{"compound": "Mg3TiN3F", "space_group": "R3m, rhombohedral", "method": "r²SCAN", "modulus of rigidity [GPa]": 113, "Young's modulus [GPa]": 270}